Q: What does PBEsol give for migration of the Ga(Nb)–V(Nb) pair in bcc Nb (path: the lowest for long-range travel) (remark: an unconfirmed saddle)?
A: The migration barrier is 0.60 eV.

Q: What does r2SCAN give for the Si adatom on Si-terminated C54 TiSi2(111) (ideal cut, with a the shortest axis and c the longest) (remark: this method missed its lab check on pure metals' adatoms; another, rearranged cut of this plane is lower; the path runs obliquely to this direction)?
A: The migration barrier (along [-110]) is 0.70 eV, the activation energy of diffusion, formation plus migration (along [-110], stoichiometric crystal at 300 °C) is 1.05 eV, the migration barrier counted from the lowest metastable state on its path (along [-110]) is 0.46 eV, the migration barrier (across [-110]) is 0.70 eV, the activation energy of diffusion, formation plus migration (across [-110], stoichiometric crystal at 300 °C) is 1.05 eV and the migration barrier counted from the lowest metastable state on its path (across [-110]) is 0.46 eV.

Q: What does PBEsol give for the Si vacancy on the Pd/Si-terminated (11-21) surface of Fe2P-type Pd2Si (most stable of the surface-atom displacements tried in the original surface cell) (remark: the same calculation in r2SCAN missed its lab check on pure metals' adatoms; a lower path may exist; may depend on the cell's size; the crystal distorts easily, so it may depend on the cell)?
A: The migration barrier (along [11-2]) is 2.41 eV and the activation energy of diffusion, formation plus migration (along [11-2], stoichiometric crystal at 300 °C) is 3.34 eV.

Task: estimate the r2SCAN result for Au(i) diffusion in bixbyite In2O3 (Ia-3) (path: the lowest for long-range travel, charge +1) (remark: not checked against measurements).
Answer: migration barrier 0.99 eV, migration volume (positive if pressure raises the barrier) 4.5 Å³, slope of the migration barrier with tensile biaxial strain in the (001) plane (minimum over orientations) -111 meV/%, slope of the migration barrier with tensile biaxial strain in the (001) plane (maximum over orientations) 12 meV/%, slope of the migration barrier with tensile strain under uniaxial stress along [110] (minimum over orientations) -83 meV/% and slope of the migration barrier with tensile strain under uniaxial stress along [110] (maximum over orientations) 46 meV/%

Q: What does RPBE give for the Si adatom on Si-terminated FeB-type TiSi(110) (top atoms shifted to the lowest form found in the cut's own cell) (remark: the same calculation in r2SCAN missed its lab check on pure metals' adatoms; uses lower magnetic states in which it wasn't relaxed; this form of the face wouldn't be stable in equilibrium)?
A: The migration barrier (along [001]) is 0.60 eV and the activation energy of diffusion, formation plus migration (along [001], stoichiometric crystal at 300 °C) is 1.02 eV.

Task: estimate the RPBE result for V_Ni-V_Si divacancy in NiSi2 (Fm-3m) (remark: the same calculation in r2SCAN missed its lab check on diffusion in compounds).
Answer: migration barrier 1.34 eV and saddle-point energy relative to the unreconstructed defect 1.34 eV

Task: estimate the r2SCAN result for Zr(i) diffusion in 4H-CSi (P63mc) (path: the lowest for long-range travel within one plane, charge +4) (remark: not checked against measurements).
Answer: migration barrier 1.86 eV, migration volume (positive if pressure raises the barrier) -0.8 Å³, slope of the migration barrier with tensile biaxial strain in the (001) plane 75 meV/%, slope of the migration barrier with tensile strain under uniaxial stress along [100] (minimum over orientations) -15 meV/% and slope of the migration barrier with tensile strain under uniaxial stress along [100] (maximum over orientations) 61 meV/%

Q: What does RPBE give for migration of the Mg(Ti)–V(Ti) pair in α-Ti (path: the lowest for long-range travel within one plane)?
A: The migration barrier is 0.63 eV.